Calculated properties

At the SevenNet-l3i5 (machine-learned potential) level, a gallium dopant on a tin site in CdSnS<sub>2</sub> (P4/mmm, #123) (1 in every 8 substituted) (remark: doubtful: it includes the strain energy of another functional's geometry) shows a substitutional energy of 0.09 eV.

At the PBEsol level, a cadmium dopant on a cobalt site in Mn<sub>2</sub>FeCoN<sub>4</sub> (I-4, #82) (1 in every 4 substituted) shows a substitutional energy of 2.20 eV.

At the MACE-MPA-0 (machine-learned potential) level, Au substituting for Pd in CaYRhPd (F-43m) (1 in 8) shows a substitutional energy of 0.01 eV.

At the SevenNet-0 (machine-learned potential) level, Zn substituting for Cd in CdSnAsSb (Cc) (1 in 8) shows a substitutional energy of -0.09 eV.